First-principles data

Formula, Space group, System, Functional, Remark, Result
amorphous InGaZnO4 of low density (5.53 g/cm³), -, "O atom (bonded to 2 In and 1 Zn; 3.95 Å from the defect) at an O vacancy holding one H (charge +1; as H on metal; the missing O was bonded to 2 In and 1 Zn; nearest metals In at 2.1 Å, In at 2.1 Å, Zn at 2.7 Å, Zn at 3.6 Å and Zn at 3.6 Å)", LAK on r²SCAN geometries, such values missed their lab check; a learned potential made the glass, ¹⁷O quadrupole coupling constant (C_Q) 4.69 MHz
NbSn2, "Fddd, no. 70", "r2SCAN structure, axes a < b < c", DFT (r2SCAN), -, average Fermi velocity 4.48 ×10⁵ m/s
Mo(110) with half a monolayer of O adsorbed at three-fold hollows in a (2×1) pattern, -, "Mg atom (bonded to 6 C, and to 2 O of the surface) of intact adsorbed MgCp2, coverage 0.89 per nm²", PBEsol ΔSCF on r²SCAN+rVV10 geometries, "not checked against measurements; partly dissociated, with a bond stretched by over 18%", "core-level Mg 2p3/2 binding-energy shift (relative to Mg bonded to 10 C in gaseous MgCp2, after adding the adsorbate-free surface's work function) -0.87 eV"
gaseous Mg(OMe)⁻, -, "singlet, anion of: methoxomagnesium", ωB97X-D3(BJ), -, internuclear separation R(Mg–O) 1.862 Å
gaseous WF6(PMe3), -, name: hexafluoro(trimethylphosphine)tungsten, binary-encounter-Bethe (BEB) theory on Hartree-Fock orbitals with an ωB97M-V threshold, not checked against measurements; Hartree-Fock's electronic state may differ from DFT's, maximum total ionisation cross section by electron impact 19.1 Å²; peak position of the electron-impact ionization cross section 101 eV
a-Al2O3 slab with 7.2 surface OH per nm², -, "reaction C2H6ClOSi* + H* → C2H7ClOSi at a full inhibitor layer of dichlorodimethylsilane (bound by SiMe2Cl2 + H* → SiC2H6Cl* + HCl; 3.6 per nm²), 1.11 nm² cell", ωB97M-V//r²SCAN+rVV10, r2SCAN+rVV10 missed its lab check on layers' densities and losses; one patch of a glass that a learned potential made; the slab has a lower form, ΔE‡ 0.76 eV; energy of reaction to the adsorbed products 0.62 eV; reaction energy after desorption of the gaseous product 1.51 eV; energy cost of desorbing the volatile by-product 0.89 eV
isolated neutral Ne–S diatomic system, -, "lowest electronic state found, head-on collision, by centre-of-mass energy", scalar-relativistic Hartree-Fock, not checked against measurements, distance of closest approach r_0 at E = 1 eV 2.134 Å; distance of closest approach r_0 at E = 3 eV 1.796 Å; distance of closest approach r_0 at E = 10 eV 1.301 Å; distance of closest approach r_0 at E = 30 eV 1.023 Å; distance of closest approach r_0 at E = 100 eV 0.776 Å; distance of closest approach r_0 at E = 300 eV 0.578 Å
"freestanding ZrO2 membrane with (-101) faces and 8 cation layers, derived from the monoclinic P21/c polymorph", -, with 4 H2O taken up on each face per 35 Å² cell, r²SCAN+rVV10, not checked against measurements, "d_1,2 (cation layers numbered from the surface, mean of both surfaces) 1.906 Å; d_2,3 (cation layers numbered from the surface, mean of both surfaces) 2.010 Å; d_3,4 (cation layers numbered from the surface, mean of both surfaces) 1.989 Å; d_4,5 (cation layers numbered from the surface, mean of both surfaces) 1.979 Å"
interstitial H in amorphous In-Zn oxide (In:Zn = 2:1), -, "mean over sites, Fermi level at the conduction band minimum, against ½H2", hybrid DFT (HSE06), "a learned potential made the glass; not checked against measurements; some of its traps are shallow in r2SCAN, and may ionise in a larger cell", "E_form, charge state -1 0.81 eV; formation energy E_f of the -1 charge state (-1 state restricted to the hydride) 1.40 eV"
4H-silicon carbide, -, "Si_{C}-O_{i}, 4H polytype, charge +2, C1 symmetry, local vibrational mode: the 3rd highest of 5, in a phonon gap", DFT (r2SCAN), "its lab check passed, but had no case like this", Δω_harm (¹⁶O → ¹⁸O at the defect O) -0.9 1/cm; ²⁸Si→³⁰Si isotope shift of the harmonic frequency for the defect's Si atom -4.4 1/cm
fully strained Al0.25Ga0.75N epilayer on GaN(0001), -, Al atom (bonded to 3 N at 1.85 Å; 2.1 Å from the defect's centre; 1.2 Å into the Al0.25Ga0.75N from the interface at the N face (000-1) of GaN) at an N vacancy (charge +1; 0.9 Å into the GaN from the interface at the N face (000-1) of GaN) in a stack, PBEsol ΔSCF on HSE06 geometries, atoms' shifts narrowly missed their lab check; one small model of the interface; the alloy is an ordered stand-in; the frozen core made Al's shifts 12% off in test molecules, Al 2p binding energy minus its average over interior sites of the Al0.25Ga0.75N without the defect 0.75 eV; initial-state contribution to the Al 2p core-level shift relative to the mean line position inside defect-free Al0.25Ga0.75N 1.07 eV; screening part of ΔBE(Al 2p) vs. avg. BE inside defect-free Al0.25Ga0.75N -0.32 eV
"otherwise clean Si(001)-2×1, strained by +1.5% in its plane", -, "reaction H* + H* → H2(g) (recombinative desorption) at the two atoms of one dimer (Si-H and Si-H), 2.44 nm² cell", transition-state theory on r²SCAN+rVV10, this method missed its lab check on barriers, log10 of k in 1/s for the activated step at a temperature of 400 °C -4.6; log10 of k in 1/s for the activated step at a temperature of 600 °C -0.4; log10 of k in 1/s for the activated step at a temperature of 800 °C 2.2; log10 of k in 1/s for the activated step at a temperature of 1000 °C 4.0